Simulation summary

1. V₂Si₂O₇ (space group P1̄, #2): Meep, on r2SCAN+rVV10 with the gap of HSE06 extinction ratio of the wire-grid polariser at a wavelength of 193 nm 5.8 dB, optical transmission through the wire-grid polarizer (WGP) at 193 nm 69 %
2. BaAu₃Cd₂ (space group Cmcm, #63): Meep, on r2SCAN extinction ratio of the wire-grid polariser at a wavelength of 193 nm 6.1 dB, optical transmission through the wire-grid polarizer (WGP) at 193 nm 19 %